DFT results

Compound & Symmetry & Functional & Result \\
\hline
(ClF$_{2}$)(AsF$_{6}$) (difluorochloronium hexafluoroarsenate) & No. 15 & HSE06 & computed band gap 5.7 eV \\
Pd$_{2}$TaIn & No. 123 & r²SCAN & wavelength (dip in reflectance) 460 nm; reflectance (dip in reflectance) 41 % \\
Sr$_{2}$CuAgSb$_{2}$ & No. 187 & r2SCAN+rVV10 & states at Fermi level with spin-orbit coupling 0.015 per eV per atom \\
HfTiGe2O8 & I-4m2 & r2SCAN shifted to the HSE06 gap & refractive index at 589 nm (across c) 2.09; refractive index at 589 nm (along c) 2.18 \\
SrTcF$_{6}$ & No. 148 & r²SCAN & mean electron mass 7.80 electron masses \\
BaZnSn2F8 & P-1 & r2SCAN+rVV10 & shear modulus 12.5 GPa; Young's modulus 33.3 GPa; Poisson ratio 0.34; density 5.35 g/cm³; hydrostatic bulk modulus 33.3 GPa; universal anisotropy index 5.5 \\
KCaCrBr$_{6}$ & No. 163 & r2SCAN+U+rVV10 & mean electron mass 22.00 electron masses \\
Ba$_{2}$RuPdGa$_{6}$ & No. 166 & r²SCAN & energy of formation -0.5 eV per atom \\